First-principles data

- zirconium tin sulfide (Zr4SnS10) in C2/m: PET-OMAD-S+D3(BJ) (machine-learned potential) G_VRH 29.85 GPa, VRH Young's modulus 73.90 GPa, ν_H 0.238
- Pt-Ag compound Pt3Ag5 in P4/mmm: r²SCAN G_VRH 41.92 GPa, VRH Young's modulus 114.8 GPa, structural energy difference relative to the R-3m form 46.36 meV atom⁻¹, ν_H 0.370, v_L (polycrystal) 3.779 km s⁻¹, polycrystalline transverse sound velocity 1.718 km s⁻¹
- W-Mg compound WMg6 in Fm-3m: PET-OMAD-S (machine-learned potential) G_VRH 31.83 GPa, VRH Young's modulus 79.95 GPa, elastic tensor component C11 79.13 GPa, elastic tensor component C12 42.26 GPa, elastic tensor component C44 45.89 GPa, ν_H 0.256
- Ti-Fe-Pd compound Ti2FePd9 in P4/mmm: PET-OMat-S (machine-learned potential) G_VRH 78.15 GPa, VRH Young's modulus 203.2 GPa, elastic tensor component C11 239.2 GPa, elastic tensor component C12 136.8 GPa, elastic tensor component C13 135.5 GPa, elastic tensor component C33 233.1 GPa
- Cu3SbS4 in P-43m: PET-MAD-S 1.6 (machine-learned potential) G_VRH 11.64 GPa, VRH Young's modulus 28.29 GPa, elastic tensor component C11 30.12 GPa, elastic tensor component C12 9.81 GPa, elastic tensor component C44 12.75 GPa, ν_H 0.216
- Cd4Hg3S6Se in R3m: PET-OMat-S+D3(BJ) (machine-learned potential) G_VRH 15.67 GPa, VRH Young's modulus 43.01 GPa, elastic tensor component C11 83.07 GPa, elastic tensor component C12 45.22 GPa, elastic tensor component C13 40.29 GPa, elastic tensor component C33 87.74 GPa
- K5AgAs2 in R-3m: GGA-PBEsol G_VRH 7.88 GPa, VRH Young's modulus 20.76 GPa, elastic tensor component C11 34.22 GPa, elastic tensor component C12 16.61 GPa, elastic tensor component C13 5.59 GPa
- ordered Hf0.5Zr0.5GeO4 in Cm: SevenNet-0 (machine-learned potential) G_VRH 39.93 GPa, VRH Young's modulus 109.1 GPa, ν_H 0.366, v_L (polycrystal) 5.782 km s⁻¹, polycrystalline transverse sound velocity 2.661 km s⁻¹, Debye temperature from elastic constants 376.5 K
- Fe-Cu compound FeCu3 in I4/mmm, fixed FeIr3 cell: SevenNet-l3i5 (machine-learned potential) G_VRH 32.82 GPa, VRH Young's modulus 88.93 GPa, elastic tensor component C11 128.9 GPa, elastic tensor component C12 98.40 GPa, elastic tensor component C13 86.60 GPa, elastic tensor component C33 120.3 GPa
- ordered Ga0.8In0.2As0.4Sb0.6 in Imm2: SevenNet-0+D3(BJ) (machine-learned potential) G_VRH 15.72 GPa, VRH Young's modulus 42.55 GPa, ν_H 0.354, Vickers hardness H_V from an empirical formula 2.373 GPa, v_L (polycrystal) 3.548 km s⁻¹, polycrystalline transverse sound velocity 1.688 km s⁻¹
- KTiTe2 in R3m, on the lattice of KZrTe2: PET-OMat-S (machine-learned potential) G_VRH 15.97 GPa, VRH Young's modulus 39.53 GPa, elastic tensor component C11 47.62 GPa, elastic tensor component C12 11.64 GPa, elastic tensor component C13 14.26 GPa, elastic tensor component C33 51.24 GPa
- In2Ga2GeO8 in C2/m: MACE-MPA-0 (machine-learned potential) G_VRH 55.59 GPa, VRH Young's modulus 146.4 GPa, ν_H 0.317, v_L (polycrystal) 6.072 km s⁻¹, polycrystalline transverse sound velocity 3.146 km s⁻¹, Debye temperature from elastic constants 446.4 K
- Hg2Mg4SeTe5 in P3m1: GGA-PBEsol G_VRH 12.83 GPa, VRH Young's modulus 34.71 GPa, elastic tensor component C11 61.07 GPa, elastic tensor component C12 31.41 GPa, elastic tensor component C13 26.77 GPa
- Li-Pd-Ga-Al compound Li3PdGa2Al3 in P-62m: r²SCAN G_VRH 38.43 GPa, VRH Young's modulus 97.74 GPa, elastic tensor component C11 148.3 GPa, elastic tensor component C12 38.38 GPa, elastic tensor component C13 38.78 GPa, elastic tensor component C33 116.9 GPa
- As4SeS2 in R-3m: rVV10 G_VRH 25.66 GPa, VRH Young's modulus 64.75 GPa, elastic tensor component C11 107.1 GPa, elastic tensor component C12 37.98 GPa, elastic tensor component C13 29.90 GPa, elastic tensor component C33 43.35 GPa
- Pd-Pb compound Pd3Pb4 in C2/m: SevenNet-0 (machine-learned potential) G_VRH 13.57 GPa, VRH Young's modulus 37.99 GPa, ν_H 0.400, v_L (polycrystal) 2.672 km s⁻¹, polycrystalline transverse sound velocity 1.093 km s⁻¹, Debye temperature from elastic constants 127.7 K